Calculated properties

alpha-Ta2C [P-3m1]; DFT (r2SCAN); resistivity at 300 K of a square wire 8 nm wide in r2SCAN 39.2 μΩ cm
Hf2SnN MAX phase [P63/mmc]; DFT (r2SCAN); resistivity at 300 K of a square wire 8 nm wide in r2SCAN 22.2 μΩ cm
Sc2PCl2 [P-3m1]; DFT (r2SCAN); resistivity at 300 K of a square wire 8 nm wide in r2SCAN 30.8 μΩ cm
Ti5Sn3O [P63/mcm]; DFT (r2SCAN); resistivity at 300 K of a square wire 8 nm wide in r2SCAN 44.9 μΩ cm
Ti3NH4 [R-3m]; DFT (r2SCAN); resistivity at 300 K of a square wire 8 nm wide in r2SCAN 28.5 μΩ cm
NaYTl2 [Fm-3m]; DFT (r2SCAN); resistivity at 300 K of a square wire 8 nm wide in r2SCAN 29.0 μΩ cm
PtTeSe [P3m1]; DFT (r2SCAN); resistivity at 300 K of a square wire 8 nm wide in r2SCAN 88.1 μΩ cm
PrPd4Ag5 [P4/mmm]; DFT (r2SCAN); resistivity at 300 K of a square wire 8 nm wide in r2SCAN 19.2 μΩ cm
Rh3BeH [P4/mmm]; DFT (r2SCAN); resistivity at 300 K of a square wire 8 nm wide in r2SCAN 21.7 μΩ cm
LaCoGeSi2 [I4mm]; DFT (r2SCAN); resistivity at 300 K of a square wire 8 nm wide in r2SCAN 53.2 μΩ cm
antiperovskite La3SnC; DFT (r2SCAN); resistivity at 300 K of a square wire 8 nm wide in r2SCAN 119.5 μΩ cm
ScGaAl2 [P4/mmm]; DFT (r2SCAN); resistivity at 300 K of a square wire 8 nm wide in r2SCAN 24.6 μΩ cm
Pt2InSb [P-6m2]; DFT (r2SCAN); resistivity at 300 K of a square wire 8 nm wide in r2SCAN 16.4 μΩ cm
Na2Sr3 [P63/mmc]; DFT (r2SCAN); resistivity at 300 K of a square wire 8 nm wide in r2SCAN 48.2 μΩ cm
Li4Pt4BeB [P4/m]; DFT (r2SCAN) (remark: relaxed again into space group P4/m); resistivity at 300 K of a square wire 8 nm wide in r2SCAN 45.9 μΩ cm
Zr2Si3Te [Cmcm]; DFT (r2SCAN); resistivity at 300 K of a square wire 8 nm wide in r2SCAN 48.8 μΩ cm
L12 TaRh3; DFT (r2SCAN); resistivity at 300 K of a square wire 8 nm wide in r2SCAN 20.5 μΩ cm
CaRhN [P42/mmc]; DFT (r2SCAN); resistivity at 300 K of a square wire 8 nm wide in r2SCAN 11.9 μΩ cm
Pt3CdGa2 [P6/mmm]; DFT (r2SCAN); resistivity at 300 K of a square wire 8 nm wide in r2SCAN 8.9 μΩ cm
LuAlC [Cmcm]; DFT (r2SCAN); resistivity at 300 K of a square wire 8 nm wide in r2SCAN 38.3 μΩ cm
NiZn [I41/amd]; DFT (r2SCAN); resistivity at 300 K of a square wire 8 nm wide in r2SCAN 13.6 μΩ cm
YCuSi [P-6m2]; DFT (r2SCAN); resistivity at 300 K of a square wire 8 nm wide in r2SCAN 35.2 μΩ cm
ZrNbB4 [P6/mmm]; DFT (r2SCAN); resistivity at 300 K of a square wire 8 nm wide in r2SCAN 16.6 μΩ cm
perovskite CaPdH3 [Pm-3m]; DFT (r2SCAN); resistivity at 300 K of a square wire 8 nm wide in r2SCAN 8.5 μΩ cm
YTiSi3 [P63/mmc]; DFT (r2SCAN); resistivity at 300 K of a square wire 8 nm wide in r2SCAN 61.8 μΩ cm
LaInSn2 [P4/mmm]; DFT (r2SCAN); resistivity at 300 K of a square wire 8 nm wide in r2SCAN 35.7 μΩ cm
La2LuSn [P4/mmm]; DFT (r2SCAN); resistivity at 300 K of a square wire 8 nm wide in r2SCAN 86.3 μΩ cm
BaAuGe [P-6m2]; DFT (r2SCAN); resistivity at 300 K of a square wire 8 nm wide in r2SCAN 60.0 μΩ cm
Pd2AuIn [I4/mmm]; DFT (r2SCAN); resistivity at 300 K of a square wire 8 nm wide in r2SCAN 13.0 μΩ cm
HfTi2Os3 [P4/mmm]; DFT (r2SCAN); resistivity at 300 K of a square wire 8 nm wide in r2SCAN 25.8 μΩ cm
B2 YZn [Pm-3m]; DFT (r2SCAN); resistivity at 300 K of a square wire 8 nm wide in r2SCAN 52.1 μΩ cm
B1 ThAs; DFT (r2SCAN); resistivity at 300 K of a square wire 8 nm wide in r2SCAN 27.2 μΩ cm